reaction CH3OH* → CH2OH* + H* on Ru(0001) precovered with 0.6 p-cymene per nm², 1.59 nm² cell, cymene: p-cymene / rev-vdW-DF2 (remark: this method missed its lab check on clean surfaces' barriers; the clean surface's cell may differ in width) / transition-state destabilisation relative to the clean surface, both energies referenced to the gas (positive = less stable) 0.09 eV